Calculated properties

Task: estimate the PBEsol result for the (100) surface of MoCoP (Pnma) (11.5 Å film).
Answer: electronic DOS in a window of about ±0.2 eV centered on the Fermi energy 0.901 states/eV per atom

Task: estimate the PBEsol result for Sc₄CNO₂ (100) (I4/mmm) (11.2 Å thick film).
Answer: electronic DOS in a window of about ±0.2 eV centered on the Fermi energy 0.160 states/eV per atom